* Nb2CrRu3 (R-3m): r²SCAN density of states within about 0.4 eV of the Fermi energy 0.995 states/eV per atom
* WMoRhCo5 (Amm2): WC density of states within about 0.4 eV of the Fermi energy 0.871 states/eV per atom, spin polarization near E_F -2.11 %, maximum site-projected spin moment 0.359 μ_B
* HfCoNi4 (F-43m): GGA-PBEsol density of states within about 0.4 eV of the Fermi energy 1.286 states/eV per atom, spin polarization near E_F -46.76 %, maximum site-projected spin moment 1.540 μ_B
* Sr2Ir3Rh (R-3m), neutral Sr vacancy, 24-atom cell: r²SCAN density of states within about 0.4 eV of the Fermi energy 1.007 states/eV per atom
* AsSe (Fm-3m): HSE density of states within about 0.4 eV of the Fermi energy 0.491 states/eV per atom
* Mn3Ga2Al (P2/m): GGA-PBEsol density of states within about 0.4 eV of the Fermi energy 0.553 states/eV per atom, spin polarization near E_F -34.47 %, maximum site-projected spin moment 2.390 μ_B
* LaZrNi2Ge2 (P-3m1), neutral Ni-on-La antisite defect, 24-site supercell: r²SCAN density of states within about 0.4 eV of the Fermi energy 0.502 states/eV per atom
* Sr2Pd4As3 (C2), neutral B interstitial, 36-atom cell: GGA-PBEsol (remark: doubtful) density of states within about 0.4 eV of the Fermi energy 0.416 states/eV per atom
* CoAg (P-3m1), substitutional Au on the Ag site (site 3 of 3), 16.7% Au doping: TM density of states within about 0.4 eV of the Fermi energy 0.746 states/eV per atom, spin polarization near E_F -60.27 %, total magnetic moment per cell 10.12 μ_B, maximum site-projected spin moment 1.808 μ_B
* ScPd5In2 (I4/mmm), neutral Sc-on-In antisite defect, 32-site supercell: GGA-PBEsol density of states within about 0.4 eV of the Fermi energy 0.324 states/eV per atom
* Fe3PtNi4 (I4/mmm), neutral Ni vacancy, 32-site supercell: r²SCAN density of states within about 0.4 eV of the Fermi energy 0.585 states/eV per atom, spin polarization near E_F -52.96 %, total magnetic moment per cell 49.49 μ_B, maximum site-projected spin moment 3.204 μ_B
* Sn8Ge7Si (P1), substitutional Pb on the Sn site (site 3 of 8), 1-in-16 replacement: LDA density of states within about 0.4 eV of the Fermi energy 0.106 states/eV per atom
* Ta3Si2 (P4/mbm): SCAN+rVV10 density of states within about 0.4 eV of the Fermi energy 0.491 states/eV per atom
* Cr5MnSi2 (P-4m2), neutral Si-on-Cr antisite defect (site 2 of 2), 32-site supercell: r²SCAN density of states within about 0.4 eV of the Fermi energy 0.728 states/eV per atom
* La5Sb3Br (P6_3/mcm): r²SCAN density of states within about 0.4 eV of the Fermi energy 0.729 states/eV per atom
* HfNb2AlC2 (P6_3/mmc), neutral Hf vacancy, 48-site supercell: N12 density of states within about 0.4 eV of the Fermi energy 0.317 states/eV per atom
* RuNi6Zn (P4/mmm): OFR2 density of states within about 0.4 eV of the Fermi energy 1.391 states/eV per atom
* Ti2PtNiAl2 (P-6m2), neutral Ti-on-Pt antisite defect, 36-site supercell: AM05 density of states within about 0.4 eV of the Fermi energy 0.801 states/eV per atom
* MgTiPdIn (P4mm), neutral Mg vacancy, 32-atom cell: r2SCAN+SOC density of states within about 0.4 eV of the Fermi energy 0.736 states/eV per atom
* Y3Pd2Zn (P-3m1): r2SCAN+rVV10 density of states within about 0.4 eV of the Fermi energy 0.615 states/eV per atom
* Y4AsTe3 (Cmmm), neutral Te vacancy (site 2 of 2), 32-site supercell: GGA-PBEsol density of states within about 0.4 eV of the Fermi energy 0.489 states/eV per atom
* Ta2AlC MAX phase (P6_3/mmc), substitutional Co on the Ta site, 1-in-16 replacement: r2SCAN+rVV10 density of states within about 0.4 eV of the Fermi energy 0.363 states/eV per atom
* Sc2CuAuGa2 (Pmc2_1): GGA-PBEsol density of states within about 0.4 eV of the Fermi energy 0.556 states/eV per atom, excess enthalpy over a mechanical mixture of Pnma ScCuGa and Pnma ScAuGa 1.872 meV/atom
* LaY3Po4 (Pm-3m), substitutional Sb on the Po site (next to 2 La and 4 Y), 1-in-16 replacement: AM05 density of states within about 0.4 eV of the Fermi energy 0.701 states/eV per atom